monoclinic hafnium oxide (P21/c), vacancy–Sr complex (VO–SrHf), +1 charge state, spin-1/2, at the O site with 3 Hf neighbors at an average distance of 2.08 Å, near-C1 symmetry by hybrid DFT (HSE06) (remark: this charge is never the stable one) -> integrated spin density summed over all Hf sites -0.04 electrons, integrated spin density summed over all O sites 1.02 electrons, integrated spin density summed over all Sr sites 0.01 electrons
HfZrO4 (Pc), Sc on Hf's site next to Ta on Hf's site, polar orthorhombic phase, Hf and Zr in alternate (001) planes, charge -1, spin 1/2, about C1 symmetry by r2SCAN on HSE06 geometries -> integrated spin density summed over all Hf sites 0.02 electrons, integrated spin density summed over all O sites 0.23 electrons, integrated spin density summed over all Sc sites 0.00 electrons, integrated spin density summed over all Ta sites 0.64 electrons, integrated spin density summed over all Zr sites 0.11 electrons